compound & system & method & remark & result \\
\hline
interstitial H near the Al$_2$O$_3$/GaN(0001) interface & 5.1 Å into the GaN from interface 2, the N face, (000-1), of GaN against Al2O3, bonded to 1 N at charge +1, bonded to 3 Ga at charge -1 & HISS & one site in one model; the same calculation in HSE06 missed its lab check & +1/-1 CTL relative to the GaN VBM 3.48 eV \\
a Ga dangling bond (backed by three N) near the interface of SiO2 on GaN(1-100) & 0.7 Å into the GaN from interface 2 & TASK & one site in one model; one charge is only metastable; the same calculation in HSE06 failed its lab check on Si and SiC & 0/-1 CTL relative to the GaN VBM 3.62 eV \\